DFT results

β-Si3N4(0001) with 6.0 NH2 and 6.0 NH per nm², following addition of 5.3 HCl per nm², one impact of a neutral 50 eV Ar atom, along the normal, aimed 0.1 Å from the highest Si atom, closest distance of the line 1.22 Å to H 4.1 Å above the top and 0.33 Å to H 3.1 Å above the top, with the slab at 0 K, when the force on the projectile is greatest by PBEsol on r2SCAN geometries (remark: not checked against measurements; one trajectory, not a mean) -> potential energy relative to the slab at rest and the projectile at infinity 9.56 eV